Calculated properties

1. Sc₄Te₅ (C2/m), (31-2) face: r2SCAN electron work function 3.76 eV
2. hR24-tungsten triboride, (10-11) face: r2SCAN+rVV10 electron work function 6.06 eV
3. Sc₃SeS₃ (I4₁32), (310) face: r2SCAN electron work function 3.84 eV
4. Hg₂In₂S (R-3m), (0001) face: r2SCAN+rVV10 electron work function 4.48 eV
5. Hf₂Nb₂C₃ (R-3m), (0001) face: r2SCAN electron work function 4.67 eV
6. NdIr2 (Fd-3m), (311) surface: r2SCAN electron work function 3.72 eV
7. Sc3Bi2Te (C2/m), (10-1) surface: r2SCAN+rVV10 electron work function 3.71 eV
8. V₅Ga₂C₃ (R-3m), (01-12) face: r2SCAN electron work function 4.27 eV